Computed values

According to PBE, A15 V₃Ge has a shear modulus of 48.1 GPa and a Young's modulus of 133 GPa.
According to r2SCAN+rVV10, ScSrLiTe₃ in Cmcm, orthorhombic has a shear modulus of 21.5 GPa and a Young's modulus of 54.9 GPa.
According to r2SCAN, YPb₂SbO₆ in C2/c, monoclinic has a shear modulus of 58 GPa and a Young's modulus of 149 GPa.
Measurements on WC (hexagonal, P-6m2) find a shear modulus of 282 GPa and a Young's modulus of 720 GPa. According to r2SCAN, cubic WC has a shear modulus of 170 GPa and a Young's modulus of 445 GPa.
At the r2SCAN level, NbTa₄As₂P₃ in P6₃/mmc, hexagonal shows a shear modulus of 119 GPa and a Young's modulus of 298 GPa.
According to r2SCAN, GaCuMn in P6₃/mmc, hexagonal has a shear modulus of 67 GPa and a Young's modulus of 168 GPa.
At the r2SCAN level, SnLuGe in Cmcm, orthorhombic shows a shear modulus of 47.2 GPa and a Young's modulus of 117 GPa.
At the r2SCAN level, SnCu₂SrSe₄ in Ama2, orthorhombic shows a shear modulus of 22 GPa and a Young's modulus of 57 GPa.
According to r2SCAN, Sc₂GdB₆ in P6/mmm, hexagonal has a shear modulus of 178 GPa and a Young's modulus of 403 GPa.
At the r2SCAN+rVV10 level, Ag2ZnSe2 in P-4m2 shows a shear modulus of 18 GPa and a Young's modulus of 50 GPa.
According to r2SCAN+rVV10, Cs₃OI in P6₃/mmc, hexagonal has a shear modulus of 7 GPa and a Young's modulus of 18 GPa.
At the r2SCAN level, Tl2La2Ti3O10 in C2/m shows a shear modulus of 28 GPa and a Young's modulus of 73 GPa.
According to r2SCAN, BeRuMn₂ in F4̄3m, cubic has a shear modulus of 63 GPa and a Young's modulus of 166 GPa.
According to r2SCAN, NpCm₂O₅ in R3̄m, rhombohedral has a shear modulus of 62 GPa and a Young's modulus of 165 GPa.
According to r2SCAN, Sc₃Li₃C₂Cl₄ in P3̄m1, trigonal has a shear modulus of 47.4 GPa and a Young's modulus of 116 GPa.
At the PBE level, OsN2 in Pnnm shows a shear modulus of 225.7 GPa and a Young's modulus of 560 GPa.
At the r2SCAN+rVV10 level, Li₂₅Na₈F₃₃ in P3̄m1, trigonal shows a shear modulus of 48 GPa and a Young's modulus of 118 GPa.
When VC (Fm-3m) is measured, the shear modulus is 163 GPa (polycrystal, 298 K). When VC (cubic, Fm-3m) is measured, the Young's modulus is 430 GPa. According to PBE, VC in P63/mmc has a shear modulus of 229 GPa and a Young's modulus of 550 GPa.
According to r2SCAN, ScRh6Si3P in P-6m2 has a shear modulus of 95 GPa and a Young's modulus of 249 GPa.
At the r2SCAN+rVV10 level, BiP₆F₃ in P1̄, triclinic shows a shear modulus of 20 GPa and a Young's modulus of 51 GPa.
According to r2SCAN, VMgN₂ in R3̄m, rhombohedral has a shear modulus of 167 GPa and a Young's modulus of 404 GPa.
At the r2SCAN level, ilmenite NaBiO3 in R-3 shows a shear modulus of 31.7 GPa and a Young's modulus of 82 GPa.
According to r2SCAN, ZnAuHf₃Sc in P4mm, tetragonal has a shear modulus of 56 GPa and a Young's modulus of 144 GPa.
According to PBE, NiPrGe in P6₃/mmc, hexagonal has a shear modulus of 31.2 GPa and a Young's modulus of 84 GPa.
At the PBE level, Cu3Au-type Zn₃Ti shows a shear modulus of 34 GPa and a Young's modulus of 92 GPa.
According to PBE, NbO in P-62m has a shear modulus of 55.9 GPa and a Young's modulus of 155 GPa.
According to r2SCAN, Al₃Cr₄Ce₂C₃ in C2/m, monoclinic has a shear modulus of 96.6 GPa and a Young's modulus of 228 GPa.
At the r2SCAN level, RbPt2In2 in I4/mmm (no spin) shows a shear modulus of 21 GPa and a Young's modulus of 57 GPa.
According to r2SCAN+rVV10, VCsO₃ in Pbcm, orthorhombic has a shear modulus of 15.5 GPa and a Young's modulus of 39.9 GPa.
At the PBE level, ZnNiSm in P6̄2m, hexagonal shows a shear modulus of 30.9 GPa and a Young's modulus of 82 GPa.
At the PBE level, CeB₂C₂ in P4/mbm, tetragonal shows a shear modulus of 124 GPa and a Young's modulus of 296 GPa.
According to r2SCAN, V₂CaO₆ in C2/m, monoclinic has a shear modulus of 29 GPa and a Young's modulus of 68 GPa.